Computed values

HSEsol+SOC predicts that La3Hg2Sn4 (space group No. 12) has a density of states N(E) averaged over approximately EF ± 0.2 eV of 0.316 states/eV per atom.